Computed values

alpha-quartz silicon(IV) oxide [P3₂21], oxygen-phosphorus pair (Oᵢ–P_Si), total spin moment of 1 μB in the 0 charge state and 0 μB in the -1 charge state, with a metastable structure in the -1 charge state; DFT-HSE06 (remark: such barriers missed their lab check, and real ones can be far lower); classical capture barrier from the configuration-coordinate curves (electron capture at charge 0) 0.92 eV; Marcus capture barrier (electron capture at charge 0) 0.88 eV; classical capture barrier from the configuration-coordinate curves (hole capture at charge -1) 1.13 eV; Marcus capture barrier (hole capture at charge -1) 0.69 eV